According to r2SCAN+U, orthorhombic Li2FeAlO4 (lithium iron aluminum oxide) (C222_1, orthorhombic) has a largest site-resolved magnetic moment of 3.80 Bohr magnetons, a magnetic polarization J of 0.00 T and a magnetic energy difference ΔE = E_other − E_FM (lowest-energy other order) of -5 meV per magnetic atom.
At the r2SCAN+U level, Co8O9 (P3m1) shows a largest site-resolved magnetic moment of 2.47 Bohr magnetons, a magnetic polarization J of 0.00 T and a magnetic energy difference ΔE = E_other − E_FM (lowest-energy other order) of -52.3 meV per magnetic atom.
According to DFT (r2SCAN), rhombohedral Tb6Mg22Zr intermetallic (R3m, rhombohedral) (remark: 4f moments left out) has a largest site-resolved magnetic moment of 0.44 Bohr magnetons, a magnetic polarization J of 0.03 T and a magnitude of the spin polarization at the Fermi level of 1 %.
At the r2SCAN+rVV10 level, monoclinic Ba5PS3 (P2/m, monoclinic) (remark: the magnetic order is undecided) shows a largest site-resolved magnetic moment of 0.05 Bohr magnetons and a magnetic polarization J of 0.03 T.